First-principles data

Q: What does optB88-vdW//r2SCAN+rVV10 give for the reaction ZnEt2 → ZnEt* + Et* (ZnEt2 = diethylzinc) at a full inhibitor layer of aniline (bound by aniline → C6H6N* + ½ H2; 2.6 per nm²), less one molecule per cell, on pristine Mo(110) (surface cell area 1.54 nm²) (remark: not checked against measurements)?
A: The reaction energy (from the separated reactants to the adsorbed products) is -2.02 eV.